Calculated properties

sodium thallium manganese bromide (Na3Tl3MnBr8) in R-3m; r2SCAN+U+rVV10; avg. spin mag. moment per Mn (own + induced): 5 Bohr magnetons
TiRhIrGa intermetallic in I-4m2; r2SCAN meta-GGA; elastic tensor component C11: 343 GPa; elastic tensor component C12: 182 GPa; elastic tensor component C13: 180 GPa; elastic tensor component C33: 345 GPa; elastic tensor component C44: 115 GPa; elastic tensor component C66: 164 GPa
Ba2MgZn3Al4 in P-4m2; r2SCAN meta-GGA; barium 5d density of states at the Fermi energy per eV per barium atom: 0.65; zinc 3d density of states at the Fermi energy per eV per zinc atom: 0.013; aluminum 3p density of states at the Fermi energy per eV per aluminum atom: 0.59
YMg4Rh5 in P4/mmm; r2SCAN meta-GGA; first-neighbor distance r(Mg–Rh): 2.68 angstrom; first-neighbor distance r(Y–Rh): 2.86 angstrom